Calculated properties

BEEF-vdW on rev-vdW-DF2 geometries run on bare monoclinic ZrO2(-111) substrate, ordered monolayer of the thiol C11H24S (R-SH → RS* + H*, R = undecyl, H* on a surface anion), packing density 2.25 molecules/nm², 1 per supercell (remark: not checked against measurements) finished: energy of reaction per attached molecule starting from the unfunctionalised substrate and the gas (negative if downhill) = -1.68 eV
DFT (r2SCAN) run on ZnO (space group P63mc) doped with 2.6×10²¹ cm⁻³ Ti (6.25% of the Zn sublattice), periodic dopants in charge state q = 0, undoped lattice parameters from r2SCAN, w/o SOC (remark: the same calculation in HSE06 missed its lab check) finished: Burstein–Moss shift of the undoped host at the same electron concentration in the rigid-band approximation = 1.998 eV, rigid-band electron optical effective mass of the undoped host at equal carrier density = 0.584 m_0, unscreened plasma energy Ep for an equal density of conduction electrons in the frozen band structure of the undoped crystal = 2.50 eV
RPBE-D3//r2SCAN+rVV10 run on HNO3/α-cristobalite SiO2(101), single-silanol density 4.9 nm⁻², associative (non-dissociative) adsorption at 0.61 nm⁻² (remark: the same calculation in r2SCAN+rVV10 missed its lab check) finished: E_slab+ads − E_slab − E_ads,free = -0.52 eV
r2SCAN on r2SCAN+rVV10 geometries run on bare (111)-oriented platinum surface, adsorbed product of the step Ru(dmbd)(CO)3 → Ru(dmbd)(CO)2* + CO* (dmbd = 2,3-dimethylbutadiene), surface coverage 0.94 nm⁻² (remark: the program warned about the relaxation's electronic state; the product may have lower forms) finished: electron work function (EWF) with adsorbate = 4.83 eV
DFT (PBEsol) run on clean MgO(100) surface with an adsorbed Ta_6 cluster, no chemical reaction with the support (remark: the same calculation in r2SCAN+rVV10 missed its lab check; the program warned about an electronic state; the flat form isn't level) finished: energy of the heaped or upright form less the flat-lying form = -1.95 eV
LAK on r2SCAN geometries run on amorphous InGaZnO_x (In/Ga/Zn molar ratio 2/1/2), metal with the most spin at interstitial H (charge 0; with a neutral H atom or a hole on O) (remark: a learned potential made the glass; the isotropic part lacks core polarization; such forms are almost never the stable ones; most sites ionize in HSE06) finished: isotropic ⁶⁷Zn hyperfine coupling (mean over 6 sites where that is Zn) = -33.0 MHz, isotropic ⁶⁷Zn hyperfine coupling (lowest of 6 sites where that is Zn) = -56.0 MHz, isotropic ⁶⁷Zn hyperfine coupling (highest of 6 sites where that is Zn) = -12.0 MHz, scatter (1σ) of the isotropic ⁶⁷Zn hyperfine coupling (over 6 sites where that is Zn) = 23 MHz
ωB97X-D3(BJ) run on transition state for gas-phase oxidative addition of H2O to Ru(C6H6) to give RuH(C6H6)(OH), S = 0 pathway finished: magnitude of the imaginary vibrational frequency = 1169 cm^-1, Hirshfeld group charge Q of the atoms originating from the first reactant = 0.14 e
RPBE run on Cl substituting for Si at the coincidence interface of tetragonal WSi2(110) with Ti-terminated TiN(111), one solute atom per 0.71 nm², matched at 4:9 surface cells, rotated by 0.2°, TiN strained by 1.2% and 0.4% (remark: not checked against measurements; an idealized interface, with no sites tried inside the TiN) finished: minimum segregation energy over all sites, relative to a substitutional site in bulk WSi2 (negative if bound) = -1.52 eV